Compound & Symmetry & Functional & Mean Bader basin volume (Ag) [Å³] & Mean Bader basin volume (Y) [Å³] & Mean Bader basin volume (Sc) [Å³] & Mean Bader basin volume (Se) [Å³] \\
\hline
yttrium silver scandium selenide (YAg2ScSe4) & P2/m, #10 & DFT (r2SCAN) & 19.7 & 14.9 & 11.2 & 29.9 \\